Simulation summary

- Na$_{2}$YPuO$_{6}$ (space group R3, #146): r2SCAN+U V$_{zz}$ at the Y nucleus 1.20 ×10²¹ V/m², EFG asymmetry parameter η at the Y site 0.00
- GaAlS$_{3}$ (space group Cmc2$_{1}$, #36): r2SCAN+rVV10 V$_{zz}$ at the Ga nucleus 4.85 ×10²¹ V/m², EFG asymmetry parameter η at the Ga site 0.55, unsigned quadrupole coupling constant (QCC) of Ga 20.1 MHz, position of the highest-frequency peak in the gallium NQR spectrum 10.5 MHz, V$_{zz}$ at the Al nucleus -0.53 ×10²¹ V/m², EFG asymmetry parameter η at the Al site 0.46
- SbBr$_{11}$ (space group P-1, #2): r2SCAN+rVV10 V$_{zz}$ at the Sb nucleus 10.9 ×10²¹ V/m², EFG asymmetry parameter η at the Sb site 0.19, unsigned quadrupole coupling constant (QCC) of Sb 144 MHz, position of the highest-frequency peak in the antimony NQR spectrum 42.8 MHz
- BaIr$_{2}$Sb$_{2}$ (space group P2$_{1}$/m, #11): r²SCAN V$_{zz}$ at the Ba nucleus 2.71 ×10²¹ V/m², EFG asymmetry parameter η at the Ba site 0.98, unsigned quadrupole coupling constant (QCC) of Ba 15.5 MHz, position of the highest-frequency peak in the barium NQR spectrum 8.90 MHz